{"compound": "reaction Ru(chd)(CO)3* → Ru(CO)3* + chd* on Ru(10-15) precovered with 5.9 O per nm²", "system": "1.69 nm² cell, chd: 1,3-cyclohexadiene", "method": "harmonic transition-state theory on optB88-vdW//rev-vdW-DF2", "remark": "the same calculation in rev-vdW-DF2 missed its lab check on clean surfaces' barriers; the barrier may be far too high, as the path may not begin at the reactant's lowest pose; the layer rearranges into a higher form than its reference, and a lower one may exist; the search may have missed a lower arrangement of the layer; DFT didn't follow the whole path; may be too fast, as any rise to the separated fragments isn't counted", "base-10 logarithm of the reaction probability per incident gas molecule at 300 °C, if not blocked by the layer": 0.0}
{"compound": "(CH3)2NNH2* dissociation to CH3N(CH2)NH2* + H* on PF3/Ir(111) with 2.9 PF3 species/nm²", "system": "1.03 nm² of surface per periodic cell", "method": "harmonic transition-state theory on RPBE//rev-vdW-DF2", "remark": "any barrier to entering the layer is left out; may be too fast, as any rise to the separated fragments isn't counted", "base-10 logarithm of the reaction probability per incident gas molecule at 300 °C, if not blocked by the layer": -11.5}
{"compound": "the reaction CH3CH2OH* → CH3CH2O* + H* on Rh(111) precovered with 1.3 hfac per nm²", "system": "1.57 nm² cell, hfac: hexafluoroacetylacetonate", "method": "harmonic transition-state theory on RPBE//rev-vdW-DF2", "remark": "any barrier to entering the layer is left out", "base-10 logarithm of the reaction probability per incident gas molecule at 300 °C, if not blocked by the layer": -12.1}
{"compound": "reaction Mo(PhMe)2* → Mo(PhMe)* + PhMe* on Mo(110) precovered with 1.1 PhMe per nm²", "system": "1.75 nm² of surface per periodic cell", "method": "harmonic transition-state theory on r2SCAN+rVV10//rev-vdW-DF2", "remark": "the same calculation in rev-vdW-DF2 missed its lab check on clean surfaces' barriers; the barrier may be far too high, as the path may not begin at the reactant's lowest pose; the path may rise further; any barrier to entering the layer is left out; only an estimate, as no saddle converged; may be too fast, as any rise to the separated fragments isn't counted", "base-10 logarithm of the reaction probability per incident gas molecule at 300 °C, if not blocked by the layer": 0.0}